Cs2ZrSnTe4 (C2/c) was studied in r2SCAN+rVV10, where its volume equals 41.1 Å³ per atom.